Computed values

| compound | symmetry | method | remark | energy of mixing from Pb5S2Se3 and Sn5S2Se3 in the Immm structure [meV/atom] |
|---|---|---|---|---|
| Sn3Pb2S2Se3 | Imm2, #44 | DFT-r2SCAN | doubtful: the cell and its end members may not have kept one structure | 1.007 |